[r²SCAN+rVV10] Hf(OiPr)4 adsorbed on amorphous SiO2 with 2.1 OSiMe3 and 2.1 OH per nm², coverage 0.69 per nm², intact (remark: one small patch, and a learned potential made the glass; the surface is metastable, as it has a lower form; at best metastable, as a reacted form is lower in r2SCAN+rVV10): shortest interfacial Hf-O bond, adsorbate Hf to substrate O = 2.47 Å, shortest H···O hydrogen-bond distance (surface O-H donor) = 1.82 Å, largest Δd(Hf-O) on adsorption = 0.081 Å, largest Δd(C-O) on adsorption = 0.020 Å, largest change in C–C bond distance upon adsorption = -0.011 Å